First-principles data

amorphous SiO2 with 4.1 OH groups per square nanometer, reaction O-H* + O-Cu(acac)* → (O)2Cu* + Hacac (later ligand exchange; following O-H* + Cu(acac)2 → O-Cu(acac)* + Hacac; the grafted Cu is bonded to one O and one OH of the surface), 1.45 nm² slab cell by r²SCAN+rVV10 (remark: one patch of a glass that a learned potential made) => R(H-O) in the transition-state geometry, new bond 1.23 Å, R(Cu-O) in the transition-state geometry, new bond 2.01 Å, R(O-H) in the transition-state geometry, bond broken 1.16 Å, R(Cu-O) in the transition-state geometry, shorter of the two bonds broken 1.90 Å, transition-state interatomic distance of the Cu–O bond broken in the reaction, larger of two values 2.75 Å, lower limit of the transition-state imaginary frequency 218 1/cm
bare rutile TiO2(110), reaction NH3 → NH2* + H* (dissociative adsorption), 1.15 nm² slab cell by r²SCAN+rVV10 (remark: sensitive to the slab's thickness) => R(H-O) in the transition-state geometry, new bond 1.09 Å, R(N-Ti) in the transition-state geometry, new bond 2.00 Å, R(H-N) in the transition-state geometry, bond broken 1.51 Å, lower limit of the transition-state imaginary frequency 298 1/cm